First-principles data

Task: estimate the r²SCAN result for substitutional Ge on the C site (Ge_C) in manganese iron gallium carbide Mn2FeGaC in No. 10 (sublattice concentration 1/6).
Answer: N(E) within ~0.4 eV of EF 0.500 states/eV per atom, near-EF spin polarization -30.37 %, net magnetic moment of the simulation cell (spin only) 50.32 Bohr magnetons and highest spin magnetic moment among all atomic sites 3.504 Bohr magnetons

Task: estimate the HSE result for substitutional Mg on the Fe site (Mg_Fe) in intermetallic FeIr3 in No. 221 (sublattice concentration 1/8).
Answer: N(E) within ~0.4 eV of EF 0.690 states/eV per atom, near-EF spin polarization 3.66 % and highest spin magnetic moment among all atomic sites 3.648 Bohr magnetons